We ran r²SCAN on Si-site B next to Si-site Mg in alpha-quartz SiO$_2$ (P3$_2$21, #154) (charge 0, C1 symmetry, atom: the defect's O, with 1 O and 1 Si as neighbours) and found that its bond angle O-O-Si is 105 degrees.